* L10 NiFe, +1.5% uniaxial strain along [001], other dimensions held: CHGNet 0.3.0 (machine-learned potential) (remark: without LO-TO splitting) top zone-centre optical mode 183 cm^-1
* NaLuTi2O6 (space group Amm2): HSE06 calculated E$_{g}$ 4.02 eV
* bcc Na: PBEsol mass per unit volume 1.052 g/cm^3, avg. NN distance r$_{NN}$ 3.613 Å, lattice constant a 4.172 Å, average Na-site bond length (8 nearest neighbors) 3.613 Å [lab value: density 0.97 g/cm³ (β, bcc, 293 K), a = 4.291 Å (bcc)]
* HfTaN$_{2}$ (space group No. 187): PBE volume per atom 11.2 Å^3/atom